According to r²SCAN, YB<sub>12</sub> in No. 225 (keeping the UB<sub>12</sub> lattice) has a DOS within ~0.4 eV of E<sub>F</sub> of 0.072 states/eV per atom.
At the rev-vdW-DF2 level, Ir<sub>8</sub>Li<sub>3</sub>ZnGe<sub>4</sub> in No. 139 shows a DOS within ~0.4 eV of E<sub>F</sub> of 0.239 states/eV per atom.
At the r2SCAN+SOC level, In5Ga3P8 in C2/m (remark: doubtful) shows a DOS within ~0.4 eV of E<sub>F</sub> of 0.420 states/eV per atom.
According to rev-vdW-DF2, NbGeC<sub>2</sub> in No. 156 (+1% biaxial strain parallel to (0001)) has a DOS within ~0.4 eV of E<sub>F</sub> of 0.328 states/eV per atom.
At the PBEsol level, TaW<sub>4</sub>MoN<sub>6</sub> in No. 187 (under biaxial strain of +3% in the (11-20) plane, other dimensions fixed) shows a DOS within ~0.4 eV of E<sub>F</sub> of 0.517 states/eV per atom, an E(ε) − E(0) of 48.68 meV atom⁻¹ and an average in-plane stress (σ<sub>xx</sub> + σ<sub>yy</sub>)/2 (tensile > 0) of 24.59 GPa.
According to r²SCAN, La<sub>5</sub>ScAs<sub>6</sub> in No. 12 has a DOS within ~0.4 eV of E<sub>F</sub> of 0.100 states/eV per atom.
At the r²SCAN level, TiCoSi in No. 62 ([100] axis strained uniaxially by +2%) shows a DOS within ~0.4 eV of E<sub>F</sub> of 0.699 states/eV per atom, an E(ε) − E(0) of 3.584 meV atom⁻¹ and a uniaxial stress σ (positive in tension) of 4.906 GPa.
According to HSE12+SOC, WCu<sub>3</sub>Al<sub>2</sub> in No. 194 has a DOS within ~0.4 eV of E<sub>F</sub> of 0.243 states/eV per atom.